crystal	space group	case	functional	remark	result
an extra Al atom in amorphous Ni55W45	-	relaxed from the largest voids, mean over sites	DFT-r2SCAN	a learned potential made the glass	q_Bader(Al) at the energy minimum 1.91 e; V_Bader(Al) at the energy minimum 5.5 Å^3; atomic magnetic moment of Al at a local energy minimum 0.0 μB; equilibrium distance between Al and the closest atom 2.32 angstrom
gas-phase dissociative electron attachment e⁻ + Al(EtCp)Me → Al(EtCp) + CH3⁻	-	-	ωB97M-V//ωB97X-D3(BJ)	not checked against measurements	minimum energy thermochemically required for the reaction at 0 K 0.91 eV
a-Al2O3/a-InGa3Zn2O8 stack	-	O atom (bonded to 2 Ga at 1.88 to 1.89 Å and 1 In at 2.07 Å; 1.1 Å into the amorphous InGa3Zn2O8 from the interface) in a stack	PBEsol ΔSCF on HSE06 geometries	atoms' shifts narrowly missed their lab check; one small model of the interface	O 1s core-electron binding energy shift (ΔCEBE), with the a-InGa3Zn2O8 interior average set to zero -0.08 eV; O 1s binding-energy shift in the initial-state approximation, referenced to the mean line inside the amorphous InGa3Zn2O8 layer -0.26 eV; core-hole screening contribution to the O 1s shift with respect to the average line in the interior of the amorphous InGa3Zn2O8 0.18 eV
OH-terminated a-WO3 (4.1 OH/nm²) as a model for tungsten native oxide	-	trichloro(cyclopentadienyl)hafnium adsorbed, slab cell with a surface area of 1.46 nm²	optB88-vdW//r²SCAN+rVV10	not checked against measurements; one patch of a glass that a learned potential made	adsorption energy for molecular (undissociated) adsorption, negative if favourable -1.28 eV
clean (110) facet of W	-	tetrakis(tert-butoxo)hafnium adsorbed, slab cell with a surface area of 1.48 nm²	rev-vdW-DF2//r²SCAN+rVV10	this method missed its lab check on desorption	adsorption energy for molecular (undissociated) adsorption, negative if favourable -2.69 eV
β-Si3N4(0001) terminated with 6.0 OH nm⁻² and 6.0 NH nm⁻²	-	ordered monolayer of the aminosilane C15H35NSi (O-H* + R-SiMe2(NMe2) → O-SiMe2R* + HNMe2, R = undecyl), surface density 2 molecules per nm², 1 in each cell	rev-vdW-DF2	-	tail gauche bond count 0 per cell; ⟨N_bonds⟩ (molecule–surface) 1 per molecule; Si(molecule)–O(surface) bond length 1.68 angstrom
gaseous Al(SiMe3)Cl2	-	name: dichloro(trimethylsilyl)aluminium	binary-encounter-Bethe (BEB) theory on Hartree-Fock orbitals with an ωB97M-V threshold	not checked against measurements	maximum of the total ionization cross section σ_ion(E) for electron collisions 20.6 Å²; electron energy E_max at peak ionization cross section 68 eV
monoclinic HfTe3 (hafnium tritelluride)	P2_1/m	r²SCAN geometry, b < a < c setting	LAK	without dispersion, so weakly bound layers or chains may lie too far apart	mean Fermi velocity vF 6.33 ×10⁵ m/s
cubic Al (aluminium)	Fm-3m	free-standing 0.8 nm thick (100) film, 4 monolayers	RPBE on rescaled r²SCAN geometries	not checked against measurements	E − E_bulk per atom at 0 K 0.225 eV per atom; (E − E_bulk)/A at 0 K (A the nominal surface area) 0.87 J m-2
amorphous HfO2 with 6.7 OH per 100 Å² of surface	-	reaction O-[C3H9Si]* + Hf(NMe2)4 → O-Hf(NMe2)3* + [C3H9Si]NMe2 (Hf(NMe2)4 = tetrakis(dimethylamido)hafnium) at a full inhibitor layer of hexamethyldisilazane (bound by SiMe3(NHSiMe3) + H* → SiC3H9* + SiC3H11N; 2.5 per nm²), less one molecule per cell,, slab cell with a surface area of 1.19 nm²	optB88-vdW//r²SCAN+rVV10	not checked against measurements; one patch of a glass that a learned potential made; other bonds change too	reaction energy with the products still adsorbed, referenced to the separated reactants -1.92 eV; overall reaction energy, separated reactants to separated products -0.66 eV
the reaction RuO(dmbd)* → Ru(dmbd)* + O* on Ru(10-11)	-	dmbd: 2,3-dimethylbutadiene	RPBE//rev-vdW-DF2	the barrier may be far too high, as the path may not begin at the reactant's lowest pose; the top lies below the separated reactants or products	ETS − EIS, with the adsorbed reactant as initial state -0.12 eV
one additional Cl atom incorporated in an amorphous Ta4N5 matrix	-	mean of the per-cell values	DFT-r2SCAN	not checked against measurements; a most stable site has a host atom moved to another place, and a lower one may have been missed; the glass itself settled at a site, which makes this unsure; a learned potential made the glass	zero-point correction to the solution energy at the most stable site (from Cl2 gas) 0.04 eV
H interstitial in amorphous Ga-Zn-O (Ga:Zn = 1:5)	-	150-atom supercell, sample 7, EF at the CBM, referenced to ½H2	DFT-r2SCAN	a learned potential made the glass; the activation energy is too high, to judge by measurements	E_form,min + E_mig (long-range), charge +1 0.19 eV
4H-SiC	P63mc	La on C's site, on the 2b site with 4 Si neighbours at a mean 1.88 Å	DFT-HSE06	less sure for a partly filled d or f shell; the host's gap may be too narrow; not checked against measurements	charge-state transition level (3+/2+) referenced to the VBM 0.96 eV; charge-state transition level (3+/2+) under the CBM 2.18 eV; charge-state transition level (2+/+) referenced to the VBM 1.71 eV; charge-state transition level (2+/+) under the CBM 1.43 eV; charge-state transition level (+/0) referenced to the VBM 1.96 eV; charge-state transition level (+/0) under the CBM 1.18 eV
a-GaZnO (Ga:Zn = 1:1)	-	O atom (bonded to 2 Ga and 1 Zn at 1.80 to 1.93 Å), sample 1, generated by quenching, no defect introduced	HSE06 on r²SCAN geometries	such values missed their lab check; a learned potential made the glass	¹⁷O quadrupole coupling constant (C_Q) 5.58 MHz
Co(C2H4O7P2)(H2O)4²⁻ (aq)	-	octahedral, quartet, ligand bound by 2 phosphoryl O, protonated at alcohol O; ligand, in any protonation state: 1-hydroxyethane-1,1-diphosphonate	B3LYP-D4/C-PCM with no outer waters	-	largest harmonic vibrational wave number ν̃ 3831 cm-1